1. MnThI6 in #146: r2SCAN+U+rVV10 ΔHf -1.18 eV per atom
2. LuOs2B2 in #70: DFT (r2SCAN) ΔHf -0.50 eV per atom
3. copper monosulfide in #15: DFT (PBE) ΔHf -0.14 eV per atom; vs lab value: CuS (covellite, P63/mmc): formation enthalpy -53.1 kJ/mol (298.15 K)
4. KNaNdNbO5 in #129: DFT (r2SCAN) ΔHf -2.90 eV per atom